Simulation summary

MoCl5 adsorbed on fluorinated bixbyite In2O3(111), with 3.4 bridging F per nm², coverage 0.56 per nm², intact by ωB97M-V//r²SCAN+rVV10 (remark: not checked against measurements; at best metastable, as a reacted form is lower in r2SCAN+rVV10; a bond of the surface opens) => Ead (negative values indicate attraction to the surface) -2.50 eV
monoclinic HfO2 (P21/c), Ca on Hf's site next to Zr on Hf's site, charge -1, spin 1/2, about C1 symmetry by PBEsol on HSE06 geometries (remark: this charge is never the stable one) => total calcium spin population 0.01 electrons, total hafnium spin population -0.01 electrons, total oxygen spin population 1.00 electrons, total zirconium spin population 0.00 electrons
migration of the F atom from a deeper site toward the Si-terminated (011) surface of PtSi, cell convention b < a < c, F, 1.3 nm⁻², most stable site with depth d ≤ 2.37 Å → most stable site on the surface by r²SCAN+rVV10 on rescaled rev-vdW-DF2 geometries (remark: not checked against measurements; the saddle leads to a state with a displaced host atom) => overall electronic energy barrier (w/o ZPVE) 1.38 eV
the reaction RhCp(CO)2* → Rh(CO)2* + (Cp)* on Rh(211) precovered with 1.7 (Cp) per nm², 1.78 nm² cell by harmonic transition-state theory on RPBE//rev-vdW-DF2 (remark: the layer rearranges into a higher form than its reference, and a lower one may exist; an adsorbate's ring lies on the surface, and has nearly left its metal; the search may have missed a lower arrangement of the layer; may be too fast, as any rise to the separated fragments isn't counted) => lg(k_fwd/s⁻¹) at 200 °C 9.5, lg(k_fwd/s⁻¹) at 300 °C 10.3, lg(k_fwd/s⁻¹) at 400 °C 10.8